Computed values

| formula | space group | method | remark | energy of mixing from Hg2GeTe4 and Zn2GeTe4 in the I-4 structure [meV/atom] |
|---|---|---|---|---|
| ordered Zn0.5Hg1.5GeTe4 | C2 | BLYP+D3 | doubtful: it includes the strain energy of another functional's geometry | 5.892 |